Calculated properties

formula, space group, case, theory, remark, result, experiment
orthorhombic lanthanum iron oxide, -, -, r2SCAN+U, -, net magnetic moment 0.00 μB per atom, "saturation moment per atom 0.0088 μB (orthorhombic perovskite, single crystal, in a saturating field, weak ferromagnetic moment of canted antiferromagnet, bulk)"
Bi12TiO20, I23, -, HSE06 hybrid DFT, -, calculated band gap 3.64 eV, "optical gap 2.9 eV (sillenite, approximate absorption edge)"
ordered Sn0.75Ge0.25O2, Cmmm, temperature: 300, Boltzmann equation in r2SCAN, -, "mean lattice thermal conductivity at 300 K by the Boltzmann equation in r2SCAN 29.98 W/(m K); lattice thermal conductivity in r2SCAN at 300 K in the worst direction 24.8 W/(m K); ratio of the best direction's lattice thermal conductivity to the worst's at 300 K by the Boltzmann equation in r2SCAN 1.47; mean width of the phonons, as a share of their frequency, at 300 K by the Boltzmann equation in r2SCAN 0.91 %; share of the lattice thermal conductivity that is tunnelling between modes at 300 K by the Boltzmann equation in r2SCAN 1.24 %", -
K2SrMo2O8, R-3m, -, r2SCAN+rVV10, -, net magnetic moment 0.00 μB per atom, -
ZnSc2O4, Fd-3m, -, r2SCAN meta-GGA, -, calculated least direct gap 3.66 eV, -
Pt3Pb2Sb, Cmcm, -, r2SCAN meta-GGA, -, density 14.16 g/cm³; energy above competing phases -10 meV/atom; states at Fermi level 0.37 per eV per atom, -
Be2VN3, Cmc2_1, -, r2SCANh, -, volume 8.6 Å³ per atom, -
Mo3C2, Pnnm, -, r2SCAN meta-GGA, -, bulk modulus 312 GPa, -
MnFe6Co2(51-1), C2/m, -, r2SCAN meta-GGA, -, surface energy 2.42 J/m², -
SrAg3SF, P4/nmm, -, r2SCAN meta-GGA, -, net magnetic moment 0.00 μB per atom, -
Hf2ZrO6, I4/m, -, r2SCAN0, -, volume 15.8 Å³ per atom, -
Ga3AlSb2As2, P-4m2, -, r2SCAN+rVV10, -, density 5.14 g/cm³; energy above competing phases 31 meV/atom; cohesive energy 3.40 eV/atom, -
Ti2Nb2C3Cl2, R3m, -, r2SCAN meta-GGA, -, "spread of the superconducting gap over the Fermi surface in r2SCAN, with any correction for spin-orbit coupling 88 %; London penetration depth without defects in r2SCAN, with any correction for spin-orbit coupling 86 nm; coherence length without defects in r2SCAN, with any correction for spin-orbit coupling 327 nm; product of λ and the phonons' mean square energy in r2SCAN, with any correction for spin-orbit coupling 796 meV²; logarithmic mean energy of the phonons that couple in r2SCAN, with any correction for spin-orbit coupling 32.3 meV", -
PbTiO3 (lead(II) titanate), R3m, (11-20)-oriented surface, r2SCAN meta-GGA, may be polar, surface energy 2.65 J/m², -
Be3P2 (triberyllium diphosphide), P-42_1m, -, r2SCAN+rVV10, -, formation energy -0.33 eV per atom, -
MgSnP2, I-42d, (211) surface, r2SCAN+rVV10, -, surface energy 0.99 J/m², -